Simulation summary

* thermal ALD of HfSi on Si-terminated HfSi(210) (axes b < c < a) from Hf(CH3)2Cp2, then Si2H6, doses: 10 Pa for 2 s then 100 Pa for 10 s, with 5 s purges: a mean-field microkinetic model on rev-vdW-DF2 (worse than guessing on published processes) (remark: this model missed its lab check; the model has no sink for the precursor's carbon, so any that stays limits growth; no growth of HfSi, with solid SiC favoured; that may be false, as this functional puts deposition too far uphill) net growth per cycle (GPC) of Hf at 100 °C 0.00 atoms/nm², net growth per cycle (GPC) of Si at 100 °C 0.00 atoms/nm², net growth per cycle (GPC) of Hf at 200 °C 0.00 atoms/nm², net growth per cycle (GPC) of Si at 200 °C 0.00 atoms/nm², net growth per cycle (GPC) of Hf at 300 °C 0.00 atoms/nm², net growth per cycle (GPC) of Si at 300 °C 0.00 atoms/nm²